Crystal, Symmetry, System, Method, Energy relative to the unstrained structure [meV atom⁻¹], Half-trace of the in-plane stress tensor (compression negative) [GPa]
Cd4S3Te, P3m1, -3.6% biaxial strain in the (0001) plane, r2SCAN, 21.52, -3.345